DFT results

compound; space group; system; functional; ΔV/V_0 [%]
Ca₃SnSe₄; P4/mmm, #123; 0.5 GPa; hybrid DFT (HSE06); -0.951
TiSTe; P-6m2; at 4.5 GPa; r²SCAN+D3(BJ); -9.079
HfSnPtSe₆; R3, #146; 1.5 GPa; r²SCAN+D3(BJ); -4.571
Ba₂TaO₄; I4/mmm, #139; 2 GPa; DFT (r2SCAN); -1.512
RbMgSb; P4/nmm, #129; 1.5 GPa; DFT (r2SCAN); -5.527
AlBN2; P3m1; at 2 GPa; DFT (r2SCAN); -0.759
Ga5P4Sb; R3m; at 4.5 GPa; DFT (r2SCAN); -5.038
HfSeTe; P3m1; at 3 GPa; r²SCAN+D3(BJ); -7.988
BI₃; P6₃/m, #176; 6 GPa; HSE06+D3; -34.80
Sr₂Ag₂PAs; P-6m2, #187; 3 GPa; hybrid DFT (HSE06); -5.004
1T-SnSe2; P-3m1; at 1 GPa; r²SCAN+D3(BJ); -3.335
LaH₂Br; R-3m, #166; 4.5 GPa; HSE06+D3; -10.57
ordered In₀.₆Al₀.₄As; R3m, #160; 3 GPa; hybrid DFT (HSE06); -4.169
NaAlAsH; P6₃mc, #186; 6 GPa; DFT (r2SCAN); -12.11
LaAgCdSb₂; P3m1, #156; 1 GPa; hybrid DFT (HSE06); -1.739
InGa₃Te₃S; P3m1, #156; 0.5 GPa; r²SCAN+D3(BJ); -1.899
Sc₄Au₃In; R-3m, #166; 4.5 GPa; DFT (r2SCAN); -3.914
Mg₂Al₂S₃Te₂; P-3m1, #164; 1.5 GPa; HSE06+D3; -4.175
Ba₂BiTaO₆; R-3, #148; 15 GPa; DFT (r2SCAN); -8.693
RbMg₄Sb₃; P4/mmm, #123; 4 GPa; hybrid DFT (HSE06); -12.21
Ba2CoAuN; P4/mmm; at 3 GPa; DFT (r2SCAN); -4.222
In2Al5Sb4As3; R3m; at 1 GPa; hybrid DFT (HSE06); -1.633
hcp Cd; P6₃/mmc, #194; 3 GPa; DFT (r2SCAN); -5.216
Sn6STe5; P-3m1; at 4 GPa; DFT (r2SCAN); -7.263
ordered Ga₀.₅Al₀.₅N; P4/nmm, #129; 4 GPa; DFT (r2SCAN); -1.477
NiCo₂SiGe; P-6m2, #187; 6 GPa; DFT (r2SCAN); -2.746
Hf₂RhCu₃; P4mm, #99; 4 GPa; DFT (r2SCAN); -2.362
ordered MgSe₀.₅Te₀.₅; R-3m, #166; 2 GPa; DFT (r2SCAN); -3.193
ordered Cd₀.₂₅Zn₀.₇₅S; R3m, #160; 3 GPa; DFT (r2SCAN); -3.768
Cs₂Ba₂AsSb; P4mm, #99; 0.5 GPa; DFT (r2SCAN); -3.372
hexagonal close-packed Ar; -; 2 GPa; HSE06+D3; -27.28
HfZr2PbO8; I-42m; at 2.5 GPa; DFT (r2SCAN); -1.338